Calculated properties

compound  symmetry  theory  ρλ product [10⁻¹⁶ Ω m²]  minimum ρλ over the transport axes [10⁻¹⁶ Ω m²]  ρ × λ (worst-case axis) [10⁻¹⁶ Ω m²]  majority-minus-minority spin polarisation of the current [%]
orthorhombic Ge2SiTeTh2  Ama2  DFT (r2SCAN)  64.0  34.5  392.5  0.00